{"compound": "multilayer MoS2 with 8 layers in the AbA-BcB-CaC-AbA-BcB-CaC-AbA-BcB configuration", "system": "stacking sequence read from the bottom up, capital letters denote anions", "method": "r2SCAN+rVV10", "distance between neighboring atomic planes at the interface of layers 7 and 8 from the bottom [angstrom]": 3.096}